DFT results

Crystal & Symmetry & Functional & Remark & Result \\
\hline
Eu & P63/mmc & WC & - & magnetic moment 7.54 μB/atom \\
InTi3 & P4/mmm & MACE-MPA-0 (machine-learned potential) & doubtful: it relaxed to a cell whose proportions differ from the given one's by over 8% & elastic constant C11 90.07 GPa; elastic constant C12 98.22 GPa; elastic constant C13 79.21 GPa; elastic constant C33 143.8 GPa; elastic constant C44 61.14 GPa \\